Relaxed structures from a DFT study of interstitial Pt in MgZnO2 (Pmc21)

They can include metastable forms and reference structures, such as a clean host or a free molecule. Learned potentials proposed many of the starting structures, and made any amorphous part.

A periodic cell (Mg16O32PtZn16, charge +4), relaxed in DD-RSH-CAM with forces of up to 0.18 eV/Å left:
65
Lattice="-6.5291 5.614 5.1527 -6.5291 5.614 -5.1527 -6.5291 -5.614 5.1527" pbc="T T T"
O -6.268 4.841 -4.401
Mg -9.84 4.69 -2.53
Mg -6.748 4.56 -2.421
O -4.854 4.033 -2.141
O -9.747 6.554 -1.968
O -8.302 3.705 -1.925
Mg -9.698 1.021 -0.352
Zn -11.436 9.248 -0.193
Mg -6.522 0.997 -0.005
Mg -3.24 0.997 0.004
Mg -13.035 6.562 -0.016
Mg -9.789 6.574 -0.011
Zn -8.253 3.745 0.056
Zn -4.982 3.718 0.125
Zn -11.399 3.756 0.065
O -11.371 1.638 0.48
O -8.185 1.857 0.499
O -6.572 4.698 0.523
O -4.884 1.872 0.569
O -9.821 4.724 0.638
O -11.415 7.492 0.551
O -12.984 4.717 0.685
Pt -11.302 0.089 1.767
Zn -8.148 1.862 2.466
Mg -6.571 4.64 2.502
Zn -11.372 7.525 2.506
Mg -6.535 -0.917 2.623
Zn -4.896 1.806 2.561
Zn -14.67 1.886 2.585
Mg -13.039 4.758 2.638
Mg -9.786 4.778 2.585
Zn -14.583 7.526 2.559
O -16.332 6.51 2.778
O -9.882 0.883 2.98
O -4.92 3.737 3.022
O -12.798 0.857 3.071
O -8.191 3.748 3.139
O -4.915 -1.872 3.212
O -6.561 0.944 3.178
O -14.67 3.775 3.188
O -12.997 6.643 3.187
O -9.782 6.639 3.19
O -8.024 -1.921 3.3
O -11.4 3.978 3.312
Zn -11.291 2.14 3.445
Mg -9.604 -0.964 3.524
Mg -6.59 -4.65 4.992
Zn -8.35 3.673 5.056
Mg -13.092 0.948 5.202
Zn -14.697 3.788 5.19
Zn -7.935 -1.967 5.282
Zn -11.461 3.997 5.309
O -9.758 -0.958 5.559
O -11.439 1.95 5.573
O -16.532 4.878 5.644
O -14.694 1.909 5.689
O -8.1 1.907 5.734
O -8.112 -3.802 5.791
Mg -9.769 0.987 5.782
O -13.14 4.772 5.818
O -9.747 4.752 5.813
Mg -9.779 -1.074 7.641
Zn -14.705 1.909 7.678
Zn -11.532 1.937 7.699
O -13.077 0.892 8.211

A periodic cell (Mg16O32PtZn16, charge +3, net moment 1 μB), relaxed in DD-RSH-CAM:
65
Lattice="-6.5291 5.614 5.1527 -6.5291 5.614 -5.1527 -6.5291 -5.614 5.1527" pbc="T T T"
Mg -6.497 4.633 -2.712
O -8.165 3.703 -2.266
O -9.788 6.481 -2.116
O -4.908 3.719 -2.013
Zn -8.165 3.582 -0.299
Mg -9.818 6.59 -0.176
Mg -9.806 0.925 -0.004
Mg -6.525 0.925 -0.005
Mg -3.243 1.027 0.019
Zn -11.389 3.754 -0.005
Zn -4.941 3.753 -0.005
Zn -11.222 9.253 0.111
O -13.008 10.282 0.367
O -8.165 1.84 0.52
O -11.428 1.875 0.521
O -4.903 1.875 0.52
O -9.568 4.755 0.531
O -6.764 4.755 0.532
O -12.996 4.691 0.588
O -11.39 7.403 0.604
Pt -8.166 5.478 1.802
Mg -3.305 -0.981 2.441
Zn -8.165 1.836 2.508
Zn -14.694 1.883 2.531
Zn -11.44 1.856 2.511
Zn -4.891 1.856 2.511
Mg -13.062 4.644 2.546
Mg -9.822 -0.873 2.634
Mg -6.509 -0.873 2.634
Zn -14.694 7.34 2.569
Zn -11.437 7.429 2.558
O -13.072 0.866 3.037
O -4.893 -1.894 3.139
O -14.695 3.752 3.136
O -9.608 6.398 3.072
O -8.165 -1.693 3.245
O -9.816 0.983 3.171
O -6.515 0.983 3.171
O -16.365 6.489 3.189
O -13.023 6.489 3.189
O -11.583 3.648 3.271
O -4.748 3.648 3.27
O -8.166 3.683 3.277
Mg -9.927 4.474 3.435
Mg -6.404 4.474 3.434
Mg -13.042 0.976 4.977
Mg -9.821 0.933 5.131
Mg -6.51 0.933 5.132
Zn -14.695 3.833 5.095
Mg -6.558 -4.587 5.171
Zn -8.165 -1.787 5.226
Zn -11.638 3.639 5.264
Zn -8.165 3.61 5.389
O -9.852 4.668 5.52
O -8.165 -3.703 5.695
O -9.864 -0.923 5.74
O -14.694 1.869 5.698
O -8.166 1.748 5.752
O -11.47 1.788 5.757
O -16.277 4.709 5.835
O -13.112 4.709 5.835
Mg -9.798 -0.97 7.699
Zn -11.422 1.816 7.71
Zn -14.693 2.217 7.713
O -13.252 0.784 8.225

A periodic cell (Mg16O32PtZn16, charge +2), relaxed in DD-RSH-CAM with forces of up to 0.51 eV/Å left:
65
Lattice="-6.5291 5.614 5.1527 -6.5291 5.614 -5.1527 -6.5291 -5.614 5.1527" pbc="T T T"
Mg -6.551 4.619 -2.517
Mg -9.777 4.683 -2.504
O -9.764 6.667 -2.345
O -4.868 3.689 -2.09
O -8.165 3.694 -1.947
Mg -9.692 7.959 -0.884
Zn -4.531 3.568 -0.225
Mg -6.478 0.946 -0.074
Mg -13.039 0.893 -0.002
Mg -9.794 0.921 -0.002
Zn -8.278 3.524 -0.009
Zn -11.515 3.614 0.027
Mg -12.892 6.486 0.044
Zn -11.521 9.46 0.104
Mg -3.237 0.883 0.215
O -4.924 1.901 0.526
O -11.005 7.263 0.522
O -11.431 1.739 0.615
O -8.116 1.711 0.617
O -13.056 4.643 0.664
Pt -9.124 6.037 0.66
O -13.105 10.277 0.679
O -7.323 5.084 0.764
O -9.914 4.253 0.879
Zn -14.499 1.82 2.398
Mg -9.764 -0.956 2.523
Zn -5.035 1.824 2.455
Mg -6.484 -0.966 2.63
Zn -11.372 1.826 2.588
Zn -8.141 1.803 2.625
Mg -13.078 4.587 2.616
Mg -6.65 4.675 2.625
Zn -11.315 7.348 2.563
Zn -14.658 7.433 2.566
Mg -9.832 4.541 2.842
O -8.155 -1.862 3.143
O -13.006 6.478 3.126
O -4.872 -1.876 3.215
O -13.015 0.871 3.188
O -9.77 0.863 3.199
O -6.5 0.878 3.246
O -16.291 6.507 3.194
O -14.814 3.647 3.257
O -11.509 3.66 3.289
O -8.147 3.655 3.276
O -4.846 3.657 3.269
O -9.787 6.472 3.401
Zn -8.11 -1.841 5.122
Mg -13.054 1.087 5.118
Mg -9.729 0.937 5.159
Zn -8.163 3.643 5.237
Zn -11.383 3.684 5.253
Zn -14.538 4.018 5.251
O -8.097 -3.733 5.637
O -14.648 2.122 5.658
O -16.334 4.641 5.709
O -9.786 -0.938 5.761
O -11.383 1.787 5.783
O -8.042 1.762 5.756
O -9.761 4.607 5.83
O -12.927 4.773 5.829
Mg -9.822 -0.928 7.711
Zn -11.393 1.856 7.762
Zn -14.696 1.834 7.92
O -13.023 0.896 8.364

A periodic cell (Mg16O32PtZn16, charge +1, net moment 1 μB), relaxed in DD-RSH-CAM with forces of up to 0.11 eV/Å left:
65
Lattice="-6.5291 5.614 5.1527 -6.5291 5.614 -5.1527 -6.5291 -5.614 5.1527" pbc="T T T"
Mg -6.506 4.676 -2.565
O -8.179 3.769 -2.101
O -4.929 3.707 -1.984
O -9.755 6.532 -1.95
Mg -9.999 0.81 -0.348
Mg -6.515 0.912 -0.119
Zn -8.169 3.821 -0.103
Mg -3.304 0.953 -0.017
Zn -11.421 3.707 -0.021
Zn -4.918 3.727 -0.01
Mg -9.769 6.557 0.009
Zn -11.48 9.293 -0.03
O -8.228 1.84 0.118
Mg -12.919 6.411 0.25
O -11.479 1.81 0.488
O -4.948 1.836 0.57
O -9.789 4.673 0.595
O -6.551 4.7 0.563
O -11.366 7.461 0.64
O -13.016 10.335 0.646
O -13.066 4.557 0.658
Pt -8.97 1.419 1.844
Mg -9.847 -1.076 2.513
Zn -11.544 1.893 2.503
Mg -6.495 4.757 2.525
Mg -6.557 -0.91 2.582
Mg -3.318 -0.922 2.603
Zn -4.821 1.833 2.55
Zn -14.697 1.85 2.551
Mg -13.072 4.581 2.598
Mg -9.764 4.635 2.582
Zn -14.679 7.485 2.569
Zn -11.391 7.457 2.599
O -16.358 6.491 2.895
O -8.181 -1.867 3.129
O -4.946 3.726 3.125
O -13.059 6.484 3.053
O -4.924 -1.849 3.154
O -13.076 0.92 3.166
O -14.709 3.721 3.165
O -11.412 3.73 3.156
O -9.789 6.508 3.183
O -9.945 0.782 3.342
O -6.279 0.847 3.431
O -8.075 4.014 3.37
Zn -7.548 2.224 3.577
Mg -6.589 -4.68 5.108
Zn -8.172 -1.916 5.113
Mg -13.061 0.962 5.121
Zn -11.459 3.748 5.143
Zn -14.707 3.723 5.151
Mg -9.808 0.908 5.3
Zn -8.204 3.943 5.385
O -8.082 1.886 5.593
O -8.201 -3.792 5.721
O -9.798 -0.992 5.732
O -14.677 1.847 5.739
O -11.444 1.873 5.696
O -16.388 4.641 5.65
O -13.088 4.714 5.744
O -9.889 4.736 5.809
Mg -9.803 -1.054 7.664
Zn -14.698 1.855 7.719
Zn -11.488 1.936 7.651
O -13.042 0.963 8.307

A periodic cell (Mg16O32PtZn16), relaxed in DD-RSH-CAM with forces of up to 0.11 eV/Å left:
65
Lattice="-6.5291 5.614 5.1527 -6.5291 5.614 -5.1527 -6.5291 -5.614 5.1527" pbc="T T T"
Mg -6.493 4.527 -2.661
O -9.834 6.366 -2.075
O -8.143 3.709 -2.016
O -4.927 3.67 -1.953
Mg -9.774 6.539 -0.07
Mg -12.986 0.878 -0.049
Mg -3.299 0.878 -0.049
Mg -9.803 0.969 0.01
Mg -6.481 0.968 0.009
Zn -11.333 3.721 0.008
Zn -8.143 3.748 -0.028
Zn -4.95 3.721 0.008
Mg -13.029 6.672 0.011
Zn -11.28 9.372 -0.016
O -12.971 4.755 0.396
O -13.017 10.244 0.538
O -11.433 1.868 0.582
O -8.142 1.85 0.554
O -4.852 1.868 0.581
O -9.75 4.694 0.605
O -6.534 4.693 0.605
O -11.363 7.487 0.572
O -9.932 -0.745 0.908
O -6.352 -0.744 0.909
Zn -14.672 1.456 2.313
O -14.671 3.855 2.404
Mg -12.971 4.71 2.423
Mg -3.264 -1.086 2.492
Zn -8.142 1.888 2.548
Zn -11.381 7.454 2.55
Zn -11.437 1.878 2.564
Zn -4.847 1.881 2.563
Mg -9.768 4.65 2.565
Mg -6.518 4.651 2.565
Zn -14.672 7.426 2.617
Mg -9.906 -0.853 2.9
Mg -6.379 -0.851 2.901
O -8.142 -1.799 3.063
O -12.981 0.752 3.078
O -11.424 3.775 3.129
O -8.142 3.763 3.136
O -4.861 3.778 3.129
O -4.829 -1.943 3.199
O -9.78 1.048 3.235
O -6.503 1.05 3.235
O -16.332 6.506 3.18
O -13.014 6.505 3.18
O -9.783 6.504 3.165
Pt -14.673 2.983 4.173
Mg -13.04 0.925 5.083
Zn -8.143 3.733 5.111
Zn -11.535 3.757 5.136
Mg -9.784 1.058 5.164
Zn -8.141 -1.878 5.369
O -9.84 -0.859 5.549
O -8.142 -3.862 5.562
O -11.451 1.872 5.724
O -9.798 4.629 5.691
O -14.672 1.777 5.825
O -8.142 1.874 5.787
Zn -14.671 4.187 6.189
Mg -9.842 -0.903 7.576
Zn -11.435 1.841 7.702
Zn -14.673 1.835 7.826
O -13.032 0.891 8.317

A periodic cell (Mg16O32PtZn16, charge +1, net moment 1 μB), relaxed in HSE06:
65
Lattice="-6.5291 5.614 5.1527 -6.5291 5.614 -5.1527 -6.5291 -5.614 5.1527" pbc="T T T"
Mg -6.553 4.665 -2.567
O -8.176 3.763 -1.985
O -9.775 6.525 -2.025
O -4.959 3.758 -1.931
Mg -6.472 1.081 -0.077
Zn -11.359 3.667 -0.077
Mg -9.837 6.466 -0.063
Mg -13.005 0.928 0.032
Mg -9.756 0.909 0.004
Mg -3.286 0.947 0.017
Zn -8.152 3.763 -0.01
Zn -4.937 3.774 0.026
Zn -11.511 9.397 -0.034
O -13.026 4.735 0.298
O -11.375 7.509 0.547
O -11.392 1.847 0.583
O -8.138 1.874 0.551
O -4.863 1.917 0.596
O -9.813 4.645 0.577
O -6.535 4.728 0.602
O -13.104 10.308 0.623
O -6.357 -0.764 0.797
O -10.058 -0.844 0.86
Mg -12.857 4.796 2.224
Mg -3.264 -0.973 2.536
Zn -14.683 1.787 2.483
Zn -8.149 1.916 2.528
Mg -9.729 4.678 2.533
Zn -11.36 7.552 2.54
Zn -11.426 1.903 2.555
Zn -4.881 1.886 2.565
Mg -6.487 4.66 2.558
Zn -14.674 7.505 2.582
O -14.617 3.764 2.712
Mg -6.522 -0.915 2.761
Mg -9.924 -0.804 2.846
O -8.242 -1.895 3.024
O -4.875 -1.883 3.124
O -11.374 3.798 3.061
O -8.117 3.787 3.146
O -4.841 3.774 3.148
O -12.989 6.59 3.058
O -13.058 0.942 3.165
O -6.526 1.002 3.158
O -9.779 1.064 3.235
O -16.292 6.514 3.164
O -9.833 6.511 3.221
Pt -13.868 4.197 4.447
Zn -8.175 -1.878 5.131
Mg -6.523 1.068 5.096
Zn -11.314 3.72 5.066
Zn -8.159 3.763 5.12
Mg -13.088 0.995 5.152
Mg -9.779 1.045 5.182
O -8.142 -3.761 5.641
O -9.788 -0.87 5.622
O -11.442 1.89 5.734
O -9.782 4.691 5.731
O -8.144 1.904 5.754
O -14.784 1.594 5.939
Zn -15.348 3.37 6.118
Mg -9.802 -0.918 7.61
Zn -11.391 1.865 7.717
Zn -14.645 1.677 7.956
O -12.962 0.884 8.383

A periodic cell (Mg16O32PtZn16, charge +4), relaxed in r2SCAN with forces of up to 0.22 eV/Å left:
65
Lattice="-6.5291 5.614 5.1527 -6.5291 5.614 -5.1527 -6.5291 -5.614 5.1527" pbc="T T T"
Mg -9.849 4.684 -2.524
Mg -6.761 4.545 -2.424
O -4.866 3.994 -2.118
O -9.744 6.554 -1.968
O -8.327 3.681 -1.914
Mg -9.693 1.037 -0.389
Zn -11.449 9.247 -0.201
Mg -6.524 1.006 0.003
Mg -3.235 1.008 0.008
Mg -13.029 6.571 -0.016
Mg -9.796 6.584 -0.008
Zn -11.407 3.738 0.076
Zn -8.262 3.744 0.065
Zn -4.984 3.715 0.129
O -11.372 1.681 0.437
O -8.191 1.857 0.516
O -6.578 4.699 0.507
O -4.88 1.871 0.576
O -9.83 4.73 0.636
O -11.416 7.502 0.566
O -12.983 4.729 0.689
O -12.848 10.43 0.727
Pt -11.296 0.094 1.756
Zn -8.14 1.872 2.477
Mg -6.57 4.627 2.489
Zn -14.569 7.521 2.548
Zn -11.372 7.537 2.52
Mg -6.535 -0.926 2.618
Zn -4.891 1.798 2.568
Zn -14.659 1.885 2.601
Mg -13.046 4.754 2.646
Mg -9.781 4.779 2.585
O -16.33 6.499 2.751
O -9.845 0.897 3.034
O -4.923 3.73 3.015
O -12.827 0.869 3.095
O -8.188 3.752 3.141
O -4.921 -1.877 3.226
O -6.556 0.943 3.175
O -14.665 3.768 3.204
O -12.993 6.642 3.194
O -9.782 6.642 3.197
O -8.012 -1.944 3.298
O -11.399 3.991 3.31
Zn -11.281 2.153 3.438
Mg -9.604 -0.988 3.527
Mg -6.593 -4.649 4.972
Zn -8.334 3.689 5.061
Mg -13.093 0.964 5.196
Zn -14.717 3.792 5.204
Zn -7.918 -1.974 5.287
Zn -11.459 4.006 5.319
O -9.752 -0.966 5.563
O -11.444 1.967 5.582
O -16.496 4.864 5.601
O -14.705 1.913 5.687
O -8.084 1.921 5.722
O -8.108 -3.804 5.804
Mg -9.766 0.998 5.769
O -13.148 4.774 5.814
O -9.739 4.761 5.817
Mg -9.773 -1.095 7.632
Zn -14.71 1.902 7.665
Zn -11.533 1.939 7.698
O -13.076 0.883 8.185

A periodic cell (Mg16O32PtZn16, charge +1, atomic moments summing to 1 μB), relaxed in r2SCAN:
65
Lattice="-6.5291 5.614 5.1527 -6.5291 5.614 -5.1527 -6.5291 -5.614 5.1527" pbc="T T T"
Mg -6.508 4.663 -2.56
O -8.182 3.761 -2.093
O -4.928 3.701 -1.983
O -9.751 6.533 -1.95
Mg -9.993 0.821 -0.35
Mg -6.519 0.923 -0.122
Zn -8.168 3.834 -0.096
Mg -3.31 0.956 -0.019
Zn -11.423 3.705 -0.02
Zn -4.91 3.733 -0.013
Mg -9.77 6.569 0.01
Zn -11.495 9.285 -0.04
O -8.233 1.855 0.111
Mg -12.93 6.417 0.274
O -11.484 1.808 0.48
O -4.955 1.843 0.57
O -9.795 4.678 0.59
O -6.546 4.709 0.551
O -11.365 7.469 0.646
O -13.016 10.332 0.646
O -13.072 4.546 0.662
Pt -8.992 1.447 1.866
Mg -9.848 -1.071 2.494
Zn -4.818 1.832 2.541
Zn -14.692 1.853 2.548
Zn -11.528 1.878 2.487
Mg -6.487 4.761 2.511
Mg -6.565 -0.909 2.578
Mg -3.321 -0.928 2.61
Mg -13.069 4.561 2.607
Mg -9.761 4.611 2.576
Zn -14.681 7.486 2.561
Zn -11.383 7.454 2.607
O -16.357 6.485 2.872
O -13.062 6.478 3.044
O -8.185 -1.869 3.121
O -4.947 3.722 3.12
O -4.932 -1.847 3.159
O -13.069 0.917 3.155
O -14.706 3.712 3.18
O -11.407 3.715 3.157
O -9.787 6.492 3.178
O -9.97 0.762 3.385
O -6.261 0.835 3.444
O -8.065 4.029 3.37
Zn -7.499 2.244 3.537
Mg -6.6 -4.68 5.108
Zn -8.171 -1.921 5.1
Mg -13.059 0.98 5.111
Zn -11.458 3.745 5.139
Zn -14.708 3.729 5.161
Mg -9.795 0.916 5.35
Zn -8.208 3.937 5.39
O -8.077 1.893 5.599
O -16.395 4.645 5.636
O -8.208 -3.791 5.724
O -9.793 -1.002 5.735
O -14.676 1.854 5.742
O -11.446 1.879 5.701
O -13.086 4.721 5.74
O -9.894 4.735 5.811
Mg -9.798 -1.074 7.671
Zn -14.702 1.854 7.719
Zn -11.496 1.946 7.654
O -13.042 0.966 8.308

A periodic cell (Mg16O32PtZn16, charge +1, net moment 1 μB), relaxed in DD-RSH-CAM with forces of up to 0.11 eV/Å left:
65
Lattice="-6.5291 5.614 5.1527 -6.5291 5.614 -5.1527 -6.5291 -5.614 5.1527" pbc="T T T"
Mg -6.543 4.581 -2.554
O -9.829 6.491 -2.258
O -8.18 3.721 -1.987
O -4.883 3.73 -1.997
Mg -9.999 6.424 -0.348
Mg -9.769 0.943 0.009
Mg -6.531 0.963 -0.032
Zn -11.481 3.679 -0.03
Zn -8.178 3.723 -0.002
Zn -4.93 3.748 -0.01
Zn -11.421 9.321 -0.021
Mg -3.279 0.908 0.148
Mg -12.919 0.797 0.25
O -4.915 1.873 0.543
O -9.858 4.641 0.498
O -11.479 7.424 0.488
O -11.366 1.847 0.64
O -8.148 1.847 0.587
O -13.016 4.721 0.646
O -6.559 4.714 0.591
O -13.066 10.171 0.658
Pt -8.97 7.033 1.844
Mg -3.274 -1.054 2.512
Mg -6.495 -0.857 2.525
Zn -4.959 1.935 2.498
Mg -9.847 4.538 2.513
Zn -11.544 7.507 2.503
Mg -9.764 -0.979 2.582
Zn -11.391 1.843 2.599
Zn -14.68 1.871 2.568
Zn -8.169 1.855 2.566
Mg -13.035 4.676 2.588
Mg -6.557 4.704 2.582
Zn -14.697 7.464 2.551
O -4.946 -1.888 3.125
O -13.059 0.87 3.053
O -8.181 3.747 3.129
O -14.708 3.769 3.051
O -9.789 0.894 3.183
O -6.513 0.963 3.155
O -11.458 3.707 3.168
O -4.924 3.764 3.154
O -16.284 6.532 3.203
O -13.076 6.534 3.166
O -9.945 6.396 3.342
O -8.075 -1.6 3.37
Zn -7.548 -3.39 3.577
Mg -13.044 0.911 5.034
Zn -14.698 3.82 5.05
Mg -6.588 0.934 5.108
Mg -9.833 0.953 5.135
Zn -11.447 3.726 5.143
Zn -8.172 3.698 5.112
O -14.757 1.84 5.271
Zn -8.204 -1.671 5.385
O -8.082 -3.728 5.593
O -11.477 1.836 5.723
O -8.201 1.822 5.721
O -9.799 4.622 5.732
O -16.318 4.673 5.748
O -13.08 4.7 5.716
O -9.889 -0.879 5.809
Zn -11.35 1.834 7.703
Mg -9.847 -0.922 7.756
O -12.808 0.847 8.583

A periodic cell (Mg16O32PtZn16, charge +3, atomic moments summing to 1 μB), relaxed in r2SCAN with forces of up to 0.13 eV/Å left:
65
Lattice="-6.5291 5.614 5.1527 -6.5291 5.614 -5.1527 -6.5291 -5.614 5.1527" pbc="T T T"
O -9.749 6.484 -1.966
O -8.329 3.63 -1.884
O -4.893 3.646 -1.862
Mg -6.66 4.458 -1.734
Zn -11.421 9.191 -0.311
Mg -9.772 0.985 -0.189
Zn -11.422 3.847 -0.069
Mg -6.552 0.952 -0.015
Mg -3.233 0.951 -0.015
Mg -9.785 6.549 -0.004
Zn -8.383 3.635 0.115
Zn -4.894 3.616 0.245
O -6.588 4.674 0.364
O -11.422 1.902 0.505
O -11.421 7.463 0.531
O -12.848 10.357 0.523
O -8.203 1.789 0.616
O -4.892 1.752 0.608
O -13.001 4.719 0.695
O -9.844 4.72 0.694
Pt -11.419 -0.139 1.815
Mg -6.567 4.613 2.422
Mg -6.521 -0.975 2.535
Mg -3.264 -0.976 2.533
Zn -11.426 2.231 2.521
Zn -11.421 7.434 2.506
Zn -14.696 7.463 2.5
Zn -4.894 1.718 2.582
Zn -14.681 1.815 2.575
Zn -8.164 1.811 2.574
Mg -13.087 4.731 2.654
Mg -9.756 4.731 2.653
O -4.893 3.697 2.883
O -16.329 6.465 3.02
O -4.893 -1.868 3.133
O -12.892 0.8 3.091
O -9.952 0.801 3.092
O -6.566 0.87 3.189
O -14.699 3.711 3.159
O -8.144 3.71 3.156
O -13.074 6.6 3.176
O -9.768 6.599 3.175
O -7.987 -1.981 3.27
O -11.421 3.92 3.251
Mg -9.658 -1.155 3.422
Mg -6.543 -4.629 4.963
Mg -6.529 0.934 5.151
Mg -13.031 1.041 5.168
Mg -9.814 1.041 5.168
Zn -14.747 3.765 5.166
Zn -11.421 3.831 5.231
Zn -8.094 3.76 5.161
Zn -7.932 -1.979 5.268
O -9.728 -0.94 5.518
O -14.697 1.883 5.673
O -11.422 1.926 5.7
O -8.148 1.881 5.673
O -16.522 4.743 5.674
O -13.124 4.7 5.728
O -9.716 4.698 5.727
O -8.112 -3.825 5.769
Mg -9.748 -1.002 7.576
Zn -14.678 1.853 7.652
Zn -11.421 1.877 7.684
O -13.045 0.854 8.171

A periodic cell (Mg16O32PtZn16, charge +1, atomic moments summing to 0.9 μB), relaxed in r2SCAN with forces of up to 0.17 eV/Å left:
65
Lattice="-6.5291 5.614 5.1527 -6.5291 5.614 -5.1527 -6.5291 -5.614 5.1527" pbc="T T T"
Mg -6.54 4.559 -2.544
O -9.829 6.488 -2.287
O -8.177 3.711 -1.971
O -4.876 3.712 -1.996
Mg -9.989 6.442 -0.354
Mg -9.77 0.955 0.007
Mg -6.529 0.98 -0.045
Zn -11.497 3.672 -0.044
Zn -8.181 3.728 0.011
Zn -4.929 3.746 -0.014
Zn -11.429 9.325 -0.021
Mg -3.266 0.918 0.204
Mg -12.932 0.807 0.28
O -4.918 1.88 0.549
O -9.869 4.646 0.477
O -11.481 7.426 0.481
O -11.363 1.856 0.646
O -8.146 1.852 0.589
O -13.017 4.718 0.645
O -6.557 4.721 0.586
O -13.076 10.162 0.663
Pt -8.983 7.039 1.882
Mg -3.27 -1.073 2.523
Mg -6.487 -0.849 2.508
Zn -4.97 1.951 2.503
Mg -9.85 4.538 2.49
Zn -14.691 7.468 2.547
Zn -11.518 7.49 2.487
Mg -9.762 -1.007 2.571
Zn -11.381 1.836 2.607
Zn -14.676 1.877 2.56
Zn -8.174 1.853 2.566
Mg -13.036 4.662 2.592
Mg -6.572 4.711 2.576
O -13.062 0.862 3.043
O -4.951 -1.893 3.117
O -8.187 3.742 3.122
O -14.71 3.763 3.064
O -9.785 0.872 3.179
O -6.514 0.967 3.158
O -11.458 3.698 3.169
O -4.938 3.773 3.157
O -16.278 6.532 3.199
O -13.065 6.532 3.151
O -8.066 -1.585 3.366
O -9.98 6.363 3.396
Zn -7.496 -3.368 3.526
Mg -13.051 0.924 5.03
Mg -6.597 0.936 5.111
Mg -9.837 0.957 5.134
Zn -11.439 3.734 5.14
Zn -8.174 3.694 5.098
Zn -14.697 3.829 5.062
O -14.763 1.854 5.275
Zn -8.207 -1.679 5.385
O -8.077 -3.719 5.606
O -11.483 1.841 5.721
O -8.207 1.824 5.723
O -9.794 4.613 5.739
O -16.325 4.679 5.74
O -13.076 4.711 5.702
O -9.893 -0.88 5.808
Zn -11.345 1.832 7.69
Mg -9.849 -0.93 7.762
O -12.787 0.837 8.601
